Q: What does r2SCAN + one-dimensional multiphonon theory with HSE06 coupling give for a nickel-for-hafnium substitution in baddeleyite-type HfO<sub>2</sub> (total magnetic moment 2 μB for q = 0 and 1 μB for q = -1) (remark: the spin is unsure; the host also self-traps holes; from an extrapolated curve; near or past the s-wave limit, so it only shows fast capture; such values missed their lab check badly, and real capture can be far faster)?
A: The direct MPE hole capture cross section at 300 K (initial charge -1) is 2.9e-14 cm².

Q: What does r2SCAN + one-dimensional multiphonon theory with HSE06 coupling give for a gold-for-silicon substitution in 4H-SiC (h configuration on the Si sublattice, M(q = -1) = 2 μ_B, M(q = -2) = 1 μ_B) (remark: from an extrapolated curve; other routes probably dominate; such values missed their lab check badly, and real capture can be far faster)?
A: The direct multiphonon electron capture cross-section at 300 K, charge state -1 is 1.9e-19 cm² and the direct MPE hole capture cross section at 300 K (initial charge -2) is 3.4e-24 cm².

Q: What does HSE06 + one-dimensional multiphonon theory give for Y on Si's site in β-Si3N4 (space group P63/m) (net spin 2 μB at charge +1 and 1 μB at charge 0) (remark: it has rearranged away from the named sites; such values missed their lab check badly, and real capture can be far faster)?
A: The direct MPE hole capture cross section at 300 K (initial charge 0) is 3e-16 cm², the direct MPE hole capture cross section at 150 K (initial charge 0) is 3.9e-16 cm², the direct MPE hole capture cross section at 450 K (initial charge 0) is 2.6e-16 cm², the direct multiphonon rate coefficient for hole capture at T = 300 K into the defect with initial charge q = 0 is 3.4e-09 cm³/s and the activation energy of the hole capture cross section near 300 K for charge state 0 is -0.01 eV.

Q: What does r2SCAN + one-dimensional multiphonon theory with HSE06 coupling give for a phosphorus-for-oxygen substitution in monoclinic InGaZnO<sub>4</sub> (space group P2/m, no. 10) (with an ordered cation distribution, O site with local environment 2 Ga + 2 Zn, mean neighbour distance 2.03 Å, net spin moment 1 μB when the charge is 0 and 0 μB when it is -1, in a metastable geometry when it is -1) (remark: one charge is never the lowest (negative U); such values missed their lab check badly, and real capture can be far faster)?
A: The direct multiphonon electron capture cross-section at 300 K, charge state 0 is 2.6e-18 cm².

Q: What does r2SCAN + one-dimensional multiphonon theory with HSE06 coupling give for fluorine in an interstitial position complexed with substitutional gold in diamond cubic Si (total magnetic moment 2 μB for q = 0 and 1 μB for q = -1) (remark: it has rearranged away from the named sites; the spin is unsure; a lower electronic state was found; one vibration describes it poorly; such values missed their lab check badly, and real capture can be far faster)?
A: The direct multiphonon electron capture cross-section at 300 K, charge state 0 is 2.4e-14 cm².

Q: What does HISS + one-dimensional multiphonon theory with HSE06 coupling give for a silver-for-gallium substitution in α-GaN (total magnetic moment 3 μB for q = +1 and 2 μB for q = 0) (remark: such values missed their lab check badly, and real capture can be far faster)?
A: The direct MPE hole capture cross section at 300 K (initial charge 0) is 2.1e-16 cm².